DFT results

DFT (r2SCAN) gives an O atom (bonded to 1 In, 1 Ga and 2 Zn; 3.44 Å from the defect) at an O vacancy (charge 0; the missing O was bonded to 3 In and 1 Ga; nearest metals In at 1.8 Å, In at 2.0 Å, In at 2.2 Å, Ga at 2.4 Å and Ga at 3.3 Å) in a-InGaZnO₄ (remark: such values missed their lab check; a learned potential made the glass) a ¹⁷O NMR quadrupolar coupling parameter C_Q of -0.21 MHz and a ηQ of 0.82.
LAK on r2SCAN geometries gives an O atom (bonded to 3 In and 1 Ga at 1.97 to 2.37 Å) in In-Ga-Zn oxide (amorphous, 2:2:1 metal atomic ratio) (pristine, quenched model 8) (remark: such values missed their lab check; a learned potential made the glass) a ¹⁷O NMR quadrupolar coupling parameter C_Q of -1.14 MHz.
LAK on r2SCAN geometries predicts that an O atom (bonded to 1 Ga and 2 Zn; 3.86 Å from the defect) at interstitial H (charge +1; as a hydroxyl; nearest metals Zn at 2.3 Å, Ga at 2.5 Å, In at 2.7 Å, Zn at 2.8 Å and Ga at 3.0 Å) in In-Ga-Zn oxide (amorphous, 1:2:1 metal atomic ratio) (remark: such values missed their lab check; a learned potential made the glass; includes a lasting rearrangement of the glass) has a ¹⁷O NMR quadrupolar coupling parameter C_Q of 5.19 MHz.
LAK on r2SCAN geometries gives an O atom (bonded to 2 In, 1 Ga and 1 Zn; 3.92 Å from the defect) at an O vacancy holding one H (charge +1; as H on metal; the missing O was bonded to 1 In and 2 Ga; nearest metals Ga at 1.9 Å, Ga at 1.9 Å, In at 2.7 Å, Zn at 3.4 Å and In at 3.5 Å) in In-Ga-Zn oxide (amorphous, 1:3:2 metal atomic ratio) (remark: such values missed their lab check; a learned potential made the glass) a ¹⁷O NMR quadrupolar coupling parameter C_Q of -2.50 MHz.
r2SCAN with semicore states gives an O atom (bonded to 4 In at 2.07 to 2.33 Å) in In-Ga-Zn oxide (amorphous, 2:3:1 metal atomic ratio) (pristine, quenched model 1) (remark: such values missed their lab check; a learned potential made the glass) a ¹⁷O NMR quadrupolar coupling parameter C_Q of -2.35 MHz.
LAK on r2SCAN geometries predicts that an O atom (bonded to 2 In and 1 Ga; 3.52 Å from the defect) at an O vacancy (charge 0; the missing O was bonded to 2 In and 1 Ga; nearest metals Ga at 1.6 Å, In at 1.9 Å, In at 2.4 Å, Ga at 3.0 Å and Ga at 3.4 Å) in amorphous In-Ga oxide (In:Ga = 1:2) (remark: such values missed their lab check; a learned potential made the glass) has a ¹⁷O NMR quadrupolar coupling parameter C_Q of 4.43 MHz.
DFT (r2SCAN) gives an O atom (bonded to 3 In and 1 Zn; 3.85 Å from the defect) at an O vacancy holding one H (charge -1; as H on metal; the missing O was bonded to 1 In and 2 Ga; nearest metals Zn at 1.7 Å, In at 1.8 Å, In at 2.3 Å, In at 2.4 Å and Ga at 3.5 Å) in amorphous In-Ga-Zn oxide (In:Ga:Zn = 4:1:1) (remark: such values missed their lab check; a learned potential made the glass; metals trap two of the electrons, and in HSE06 such forms are almost never as stable as charge +1) a ¹⁷O NMR quadrupolar coupling parameter C_Q of -2.17 MHz and a ηQ of 0.72.
LAK on r2SCAN geometries predicts that an O atom (bonded to 2 In and 1 Zn; 2.96 Å from the defect) at interstitial H (charge +1; as a hydroxyl; nearest metals In at 2.7 Å, Ga at 2.7 Å, In at 2.8 Å, In at 2.8 Å and Ga at 3.2 Å) in In-Ga-Zn oxide (amorphous, 4:2:3 metal atomic ratio) (remark: such values missed their lab check; a learned potential made the glass) has a ¹⁷O NMR quadrupolar coupling parameter C_Q of 4.89 MHz.
DFT (r2SCAN) predicts that an O atom (neighbours In at 2.11 Å (which has 5 O), In at 2.12 Å (6 O), In at 2.14 Å (6 O); 2.59 Å from the defect) at interstitial H (charge -1; as H on metal; nearest metals Zn at 1.8 Å, In at 2.0 Å, In at 2.1 Å, Zn at 3.2 Å and In at 3.3 Å) in amorphous In-Ga-Zn oxide (In:Ga:Zn = 10:1:1) (remark: such values missed their lab check; a learned potential made the glass; usually not the lowest form at this charge) has a ¹⁷O NMR quadrupolar coupling parameter C_Q of 3.09 MHz and a ηQ of 0.71.
HSE06 on r2SCAN geometries gives an O atom (bonded to 3 In and 1 Ga at 1.93 to 2.35 Å) (the lower in coupling of 2 such) in In-Ga-Zn oxide (amorphous, 3:1:1 metal atomic ratio) (pristine, quenched model 2) (remark: such values missed their lab check; a learned potential made the glass) a ¹⁷O NMR quadrupolar coupling parameter C_Q of -3.33 MHz.
LAK on r2SCAN geometries gives an O atom (bonded to 2 In and 1 Ga at 1.84 to 2.15 Å) in In-Ga-Zn oxide (amorphous, 2:1:1 metal atomic ratio) (pristine, quenched model 6) (remark: such values missed their lab check; a learned potential made the glass) a ¹⁷O NMR quadrupolar coupling parameter C_Q of 3.65 MHz.
r2SCAN with semicore states gives an O atom (bonded to 2 In and 1 Ga at 1.86 to 2.12 Å) (the higher in coupling of 2 such) in a-InGaO (In:Ga = 2:1) (pristine, quenched model 2) (remark: such values missed their lab check; a learned potential made the glass) a ¹⁷O NMR quadrupolar coupling parameter C_Q of 5.27 MHz.
DFT (r2SCAN) gives an O atom (bonded to 2 In and 1 Zn; 3.04 Å from the defect) at an O vacancy (charge 0; the missing O was bonded to 1 In, 1 Ga and 2 Zn; nearest metals Zn at 1.6 Å, Ga at 1.8 Å, Zn at 1.8 Å, In at 2.9 Å and Zn at 3.4 Å) in amorphous In-Ga-Zn oxide (In:Ga:Zn = 2:1:2) (remark: such values missed their lab check; a learned potential made the glass) a ¹⁷O NMR quadrupolar coupling parameter C_Q of 4.13 MHz and a ηQ of 0.60.
LAK on r2SCAN geometries gives an O atom (bonded to 2 In and 1 Ga at 1.83 to 2.15 Å) in amorphous In-Ga-Zn oxide (In:Ga:Zn = 5:1:3) (defect-free, quenched sample 3) (remark: such values missed their lab check; a learned potential made the glass) a ¹⁷O NMR quadrupolar coupling parameter C_Q of 3.77 MHz.
LAK on r2SCAN geometries gives an O atom (of a hydroxyl; neighbours Ga at 1.94 Å (which has 5 O), In at 2.18 Å (5 O); H at 0.965 Å; 0.96 Å from the defect) at interstitial H (charge -1; as a hydroxyl; nearest metals Ga at 2.4 Å, Ga at 2.7 Å, In at 2.7 Å, Ga at 2.9 Å and Ga at 3.6 Å) in a-InGaO (In:Ga = 1:5) (remark: such values missed their lab check; a learned potential made the glass; metals trap two of the electrons, and in HSE06 such forms are almost never as stable as charge +1; includes a lasting rearrangement of the glass) a ¹⁷O NMR quadrupolar coupling parameter C_Q of -7.10 MHz and a ηQ of 0.77.
DFT (r2SCAN) predicts that an O atom (bonded to 2 In and 2 Zn; to 1 In and 2 Zn without the defect; 3.14 Å from the defect) at an O vacancy (charge +2; the missing O was bonded to 2 In and 1 Ga; nearest metals In at 2.2 Å, Ga at 2.5 Å, Zn at 3.2 Å, Zn at 3.3 Å and In at 3.3 Å) in In-Ga-Zn oxide (amorphous, 5:1:6 metal atomic ratio) (remark: such values missed their lab check; a learned potential made the glass; includes a lasting rearrangement of the glass; the sign means little, as η is near 1) has a ¹⁷O NMR quadrupolar coupling parameter C_Q of -2.83 MHz and a ηQ of 0.95.
DFT (r2SCAN) gives an O atom (bonded to 1 Ga and 3 Zn; 3.64 Å from the defect) at an O vacancy (charge +2; the missing O was bonded to 2 In and 1 Ga; nearest metals In at 2.3 Å, In at 2.4 Å, Ga at 2.6 Å, Zn at 3.4 Å and Ga at 3.5 Å) in In-Ga-Zn oxide (amorphous, 3:1:2 metal atomic ratio) (remark: such values missed their lab check; a learned potential made the glass) a ¹⁷O NMR quadrupolar coupling parameter C_Q of 0.77 MHz and a ηQ of 0.24.
HSE06 on r2SCAN geometries gives an O atom (bonded to 1 Ga and 3 Zn; 3.18 Å from the defect) at interstitial H (charge -1; as a hydroxyl; nearest metals Zn at 2.3 Å, Zn at 2.4 Å, Ga at 2.5 Å, Zn at 2.5 Å and Zn at 2.6 Å) in amorphous Ga-Zn oxide (Ga:Zn = 1:5) (remark: such values missed their lab check; a learned potential made the glass; it may ionize in a larger cell; metals trap two of the electrons, and in HSE06 such forms are almost never as stable as charge +1; includes a lasting rearrangement of the glass) a ¹⁷O NMR quadrupolar coupling parameter C_Q of -3.56 MHz.
HSE06 on r2SCAN geometries gives an O atom (bonded to 1 In, 1 Ga and 1 Zn; 2.76 Å from the defect) at an O vacancy holding one H (charge +1; as H on metal; the missing O was bonded to 3 Ga; nearest metals Ga at 1.8 Å, Ga at 2.0 Å, Ga at 2.1 Å, Ga at 2.8 Å and Ga at 3.4 Å) in In-Ga-Zn oxide (amorphous, 1:4:1 metal atomic ratio) (remark: such values missed their lab check; a learned potential made the glass) a ¹⁷O NMR quadrupolar coupling parameter C_Q of 3.81 MHz.
DFT (r2SCAN) predicts that an O atom (bonded to 2 Ga and 1 Zn at 1.84 to 1.97 Å) in In-Ga-Zn oxide (amorphous, 1:3:6 metal atomic ratio) (pristine, quenched model 3) (remark: such values missed their lab check; a learned potential made the glass) has a ¹⁷O NMR quadrupolar coupling parameter C_Q of 5.33 MHz and a ηQ of 0.56.